DFT results

| Compound | Method | Remark | Cahill-Pohl minimum thermal conductivity at 300 K [W/(m K)] | Cahill-Pohl minimum thermal conductivity at high temperature [W/(m K)] | Longitudinal speed of sound [km/s] | Transverse speed of sound [km/s] |
|---|---|---|---|---|---|---|
| amorphous Hf60Al16Zr16Ta8 oxide | r2SCAN+rVV10 | a learned potential made the glass | 0.97 | 1.1 | 5.11 | 2.64 |
| amorphous tin gallium oxide (Sn0.79Ga0.21O1.895) | r2SCAN+rVV10 | a learned potential made the glass | 1.0 | 1.1 | 5.40 | 2.81 |
| amorphous aluminum zirconium titanium oxide (Al0.76Zr0.19Ti0.05O1.62) | r2SCAN+rVV10 | a learned potential made the glass | 1.3 | 1.7 | 7.37 | 3.96 |
| amorphous aluminum boron oxide (Al0.74B0.26O1.5) | r2SCAN+rVV10 | a learned potential made the glass | 1.4 | 1.9 | 7.85 | 4.41 |
| a-SiYON (31.6 at.% Si, 6.9 at.% Y, 37.5 at.% O and 24 at.% N) | r2SCAN+rVV10 | a learned potential made the glass | 1.2 | 1.5 | 7.10 | 3.97 |
| amorphous aluminum silicon yttrium oxide (Si/(Al+Si+Y) = 0.36, Y/(Al+Si+Y) = 0.07) | r2SCAN+rVV10 | a learned potential made the glass | 1.2 | 1.5 | 6.74 | 3.76 |
| a-Se-Sb-S (17 at.% Sb and 10 at.% S, balance Se) | r2SCAN+rVV10 | a learned potential made the glass; its conductivities tend to be high | 0.24 | 0.25 | 2.09 | 1.11 |
| amorphous tantalum yttrium titanium oxide (Y/(Ta+Y+Ti) = 0.35, Ti/(Ta+Y+Ti) = 0.06) | r2SCAN+rVV10 | a learned potential made the glass | 0.83 | 0.91 | 4.54 | 2.30 |
| a-Se-Ge-Te (26 at.% Ge and 18 at.% Te, balance Se) | r2SCAN+rVV10 | a learned potential made the glass; its conductivities tend to be high | 0.24 | 0.24 | 2.10 | 1.14 |
| amorphous gallium silicon indium zinc oxide (Si/(Ga+Si+In+Zn) = 0.24, In/(Ga+Si+In+Zn) = 0.08, Zn/(Ga+Si+In+Zn) = 0.07) | r2SCAN+rVV10 | a learned potential made the glass | 0.99 | 1.1 | 5.29 | 2.84 |
| amorphous zirconium tantalum hafnium silicon oxide (Ta/(Zr+Ta+Hf+Si) = 0.37, Hf/(Zr+Ta+Hf+Si) = 0.13, Si/(Zr+Ta+Hf+Si) = 0.07) | r2SCAN+rVV10 | a learned potential made the glass | 0.91 | 1.0 | 4.90 | 2.61 |
| amorphous Hf59Y31Ta10 oxide | r2SCAN+rVV10 | a learned potential made the glass | 0.89 | 0.99 | 4.78 | 2.47 |
| a-Se-Ge-S (32 at.% Ge and 25 at.% S, balance Se) | r2SCAN+rVV10 | a learned potential made the glass; its conductivities tend to be high | 0.28 | 0.29 | 2.36 | 1.32 |
| amorphous silicon germanium sodium oxide (Ge/(Si+Ge+Na) = 0.23, Na/(Si+Ge+Na) = 0.21) | r2SCAN+rVV10 | a learned potential made the glass | 0.88 | 0.96 | 4.73 | 2.82 |
| amorphous Al95Ta5 oxide | r2SCAN+rVV10 | a learned potential made the glass | 1.4 | 1.8 | 7.53 | 4.17 |
| amorphous Hf50Si45Ta5 oxide | r2SCAN+rVV10 | a learned potential made the glass | 0.87 | 0.96 | 4.56 | 2.57 |
| amorphous hafnium strontium oxide (Sr/(Hf+Sr) = 0.33) | r2SCAN+rVV10 | a learned potential made the glass | 0.78 | 0.85 | 4.35 | 2.30 |
| amorphous Ge30Se70 | r2SCAN+rVV10 | a learned potential made the glass; its conductivities tend to be high | 0.24 | 0.25 | 2.11 | 1.16 |
| a-Se-Sb-Ge-In (23 at.% Sb, 9 at.% Ge and 5 at.% In, balance Se) | r2SCAN+rVV10 | a learned potential made the glass; its conductivities tend to be high | 0.26 | 0.27 | 2.29 | 1.20 |
| amorphous Ta91Hf9 oxide | r2SCAN+rVV10 | a learned potential made the glass | 0.77 | 0.83 | 4.08 | 2.27 |
| a-Ge-Se-Te-In (26 at.% Se, 19 at.% Te and 11 at.% In, balance Ge) | r2SCAN+rVV10 | a learned potential made the glass; its conductivities tend to be high | 0.37 | 0.38 | 2.96 | 1.62 |
| amorphous Ge34S36Te30 | r2SCAN+rVV10 | a learned potential made the glass; its conductivities tend to be high | 0.30 | 0.31 | 2.51 | 1.41 |
| a-ITO (Sn:In = 64:36) | r2SCAN+rVV10 | a learned potential made the glass | 0.91 | 1.0 | 5.02 | 2.54 |
| amorphous Al51Hf26Y23 oxide | r2SCAN+rVV10 | a learned potential made the glass | 1.1 | 1.2 | 5.54 | 2.98 |